Computed values

MgCu2Sn (space group P63/mmc, #194)
functional: SCAN
density of states N(E) averaged over approximately EF ± 0.4 eV: 0.232 states/eV per atom

TaWMo (space group Fmm2)
functional: PBEsol
density of states N(E) averaged over approximately EF ± 0.4 eV: 0.497 states/eV per atom

CoPtNi (space group P3m1, #156)
functional: SCAN
density of states N(E) averaged over approximately EF ± 0.4 eV: 0.901 states/eV per atom
spin polarisation of the electronic states near the Fermi level: -66.50 %
largest on-site spin moment: 1.984 μB

MnFe6Co (space group Amm2, #38)
functional: r2SCAN+rVV10
density of states N(E) averaged over approximately EF ± 0.4 eV: 0.777 states/eV per atom
spin polarisation of the electronic states near the Fermi level: 9.02 %
largest on-site spin moment: 2.686 μB